At the DFT (r2SCAN) level, Pt3 Si4 W1 (#6) shows a mean W-site bond distance (CN = 10) of 2.679 Å.